| crystal | symmetry | method | N(E_F) [per eV per atom] |
|---|---|---|---|
| V2PtGa | P4/mmm, no. 123 | r2SCAN meta-GGA | 0.75 |
| Pd2CuZn | Fm-3m, no. 225 | r2SCAN meta-GGA | 0.16 |
| MgHfRhPt | F-43m, no. 216 | r2SCAN meta-GGA | 0.59 |
| Sc4GeS2 | Cmcm, no. 63 | r2SCAN meta-GGA | 0.65 |
| Ca2ScIrO6 | P21/c, no. 14 | r2SCAN meta-GGA | 0.32 |
| Mo2Ni3Si | P63/mmc | r2SCAN meta-GGA | 0.72 |
| YMg8Ni4 | I4/mmm, no. 139 | r2SCAN meta-GGA | 0.51 |
| MnCo2Ru | P4/mmm, no. 123 | r2SCAN meta-GGA | 0.63 |
| CaMn4O8 | R-3m | r2SCAN+U | 0.17 |
| Zn3Ga2Al2 | P-1, no. 2 | r2SCAN meta-GGA | 0.32 |
| Sc3Ag3Au2 | P-62m, no. 189 | r2SCAN meta-GGA | 0.54 |
| Hf2RhSi2 | P4/mbm, no. 127 | r2SCAN meta-GGA | 0.45 |
| SrIrGa4 | Pmma, no. 51 | r2SCAN meta-GGA | 0.26 |
| NbNiRu | Amm2, no. 38 | r2SCAN meta-GGA | 0.60 |
| Sr4Pd3P | Pmm2, no. 25 | r2SCAN meta-GGA | 0.39 |
| CrIrPt2 | P4mm, no. 99 | r2SCAN meta-GGA | 0.76 |
| SrZn6Ga4 | P-6m2, no. 187 | r2SCAN meta-GGA | 0.22 |
| Cu3SeS2 | Cmcm, no. 63 | r2SCAN meta-GGA | 0.28 |
| Y3Pt5 | Cmcm, no. 63 | r2SCAN meta-GGA | 0.35 |
| Sr2Pd3As5 | Ibam | r2SCAN meta-GGA | 0.43 |
| NiRh4Ir7 | P-1, no. 2 | r2SCAN meta-GGA | 1.15 |
| SrMgGe | P-62m | r2SCAN meta-GGA | 0.015 |
| Pu2RuPb | P4/mmm | r2SCAN meta-GGA | 0.98 |
| La3MnS6 | Cmc21 | r2SCAN+rVV10 | 0.23 |
| ScZrRuGa | P4mm | r2SCAN meta-GGA | 0.32 |
| kappa-phase Hf9Re4B | - | r2SCAN meta-GGA | 0.55 |
| GdPdSn | Pnma, no. 62 | r2SCAN meta-GGA | 0.50 |
| Zr2TaZn6 | P6/mmm, no. 191 | r2SCAN meta-GGA | 0.67 |
| TiNb5Sn2 | P-4m2 | r2SCAN meta-GGA | 1.31 |
| IrV2Se6 | P-1, no. 2 | r2SCAN+rVV10 | 0.27 |
| CaNi4SbAs2 | P4/mmm, no. 123 | r2SCAN meta-GGA | 0.62 |
| Ca3Ag4Si2 | C2/m, no. 12 | r2SCAN meta-GGA | 0.52 |